Calculations on GeSi2N4 [Pm] with GFN1-xTB (tight binding) (remark: doubtful) yield a mean electron mass of 1.32 electron masses.
With vdW-DF-C09, we obtain for GaAl5PSb4As [Pm] a mean electron mass of 0.12 electron masses.
Calculations on SiGeC14 [Imm2] with PBEsol yield a mean electron mass of 0.63 electron masses.
Calculations on barium strontium zirconium oxide (BaSrZr2O6) [Fm-3m] with PBE yield a mean electron mass of 0.48 electron masses.
Calculations on Bi4Sb4S6Te5Se [Pm] with PBE+D3(BJ) yield a mean electron mass of 0.19 electron masses.
Calculations on In2AlGaS6 [R3] with PBE+D3 yield a mean electron mass of 0.10 electron masses.
With PBE+D3(BJ), we obtain for an atomically thin sheet of WMoSe3Te [Pmn21] (2L) (remark: doubtful) a mean electron mass of 0.56 electron masses.
Calculations on sodium sulfide (Na2S3) [Cmc21] with r2SCAN yield a mean electron mass of 0.52 electron masses.